Simulation summary

trigonal Mo1 N2 Ti1 (P-3m1) by PBEsol → density 7.442 g/cm³, mean distance to the nearest neighbour 2.126 Å, lattice constant a 2.831 Å, lattice constant c 5.525 Å, mean distance from the Ti site to its 6 nearest neighbours 2.112 Å
hexagonal Mo1 S8 Ta1 W2 (P-6m2) by PBE+D3(BJ) → density 7.046 g/cm³, mean distance to the nearest neighbour 2.420 Å, lattice constant a 3.190 Å, lattice constant c 24.09 Å, mean distance from the Ta site to its 6 nearest neighbours 2.442 Å
Pb2SeTe (R-3m) by PBEsol → density 8.374 g/cm³, mean distance to the nearest neighbour 3.101 Å, lattice constant a 4.433 Å, lattice constant c 21.71 Å, mean distance from the Pb site to its 6 nearest neighbours 3.136 Å
trigonal ordered GaSe0.875S0.125 (P3m1) by PBE+D3(BJ) → density 4.922 g/cm³, mean distance to the nearest neighbour 2.450 Å, lattice constant a 3.756 Å, lattice constant c 31.56 Å, mean distance from the Ga site to its 4 nearest neighbours 2.457 Å
zinc-blende AlP (F-43m) by PBEsol → density 2.345 g/cm³, mean distance to the nearest neighbour 2.371 Å, lattice constant a 5.476 Å, shortest distance from Al to another atom 2.371 Å [experiment: density = 2.4 g/cm³ (cubic, 300 K), a = 5.46 Å (300 K)]
orthorhombic ordered Zr0.5Hf0.5O2 (Pmc21) by PBE → density 7.690 g/cm³, mean distance to the nearest neighbour 2.096 Å, lattice constant a 3.445 Å, lattice constant b 5.431 Å, lattice constant c 7.703 Å, mean distance from the Hf site to its 7 nearest neighbours 2.154 Å
tetragonal As4 In5 N1 (I-4m2) by r2SCAN → density 5.809 g/cm³, mean distance to the nearest neighbour 2.521 Å, lattice constant a 4.180 Å, lattice constant c 29.05 Å, mean distance from the N site to its 4 nearest neighbours 2.306 Å
B2 NiAl by PBEsol → density 6.074 g/cm³, mean distance to the nearest neighbour 2.478 Å, lattice constant a 2.861 Å, mean distance from the Ni site to its 8 nearest neighbours 2.478 Å [experiment: density = 5.9 g/cm³ (298 K), a = 2.88 Å (B2, kappa-iii precipitate in cast nickel-aluminium bronze)]
IrRh (Pmm2) by r2SCAN → density 17.48 g/cm³, mean distance to the nearest neighbour 2.688 Å, lattice constant a 2.707 Å, lattice constant b 3.831 Å, lattice constant c 8.109 Å
Bi6Se2Te7 (C2/m) by r2SCAN+D3(BJ) → density 7.550 g/cm³, mean distance to the nearest neighbour 2.991 Å, lattice constant a 7.507 Å, lattice constant b 13.03 Å, lattice constant c 10.64 Å, β of the conventional cell 103.0 °
spinel Co3S4 by PBE → density 5.056 g/cm³, mean distance to the nearest neighbour 2.165 Å, lattice constant a 9.289 Å, mean distance from the S site to its 4 nearest neighbours 2.225 Å [experiment: density = 4.86 g/cm³ (linneite, cubic), a = 9.42 Å (H1_1 (spinel type), diffraction)]
orthorhombic C1 N3 Nb2 W2 (Cmmm) by PBEsol → density 12.15 g/cm³, mean distance to the nearest neighbour 2.142 Å, lattice constant a 6.144 Å, lattice constant b 8.706 Å, lattice constant c 3.106 Å, mean distance from the W site to its 6 nearest neighbours 2.184 Å
rhombohedral Ge2 N4 Zr1 (R3m) by PBE → density 5.964 g/cm³, mean distance to the nearest neighbour 1.996 Å, lattice constant a 6.084 Å, mean distance from the Zr site to its first shell of neighbours 2.123 Å
MnNi2Al (Fm-3m), +3% uniaxial strain along [001] by PBEsol → density 7.093 g/cm³, mean distance to the nearest neighbour 2.476 Å, shortest distance from Al to its first shell of neighbours 2.476 Å, longest distance from Al to its first shell of neighbours 2.476 Å, mean transverse strain -1.383 %
orthorhombic Bi1 Cl2 Li1 S1 (Cmcm) by r2SCAN+D3(BJ) → density 4.910 g/cm³, mean distance to the nearest neighbour 2.537 Å, lattice constant a 3.872 Å, lattice constant b 12.26 Å, lattice constant c 9.085 Å, mean distance from the Li site to its 2 nearest neighbours 2.406 Å
CoAlF5 (Immm) by PBEsol → density 3.741 g/cm³, mean distance to the nearest neighbour 1.812 Å, lattice constant a 3.531 Å, lattice constant b 6.141 Å, lattice constant c 7.406 Å, mean distance from the Co site to its 2 nearest neighbours 1.910 Å